GaAl3P4 [P-43m], interstitial K, an ordered alloy / hybrid DFT (HSE06) / distance from the K atom to its nearest neighbour, Al (charge +1): 2.64 Å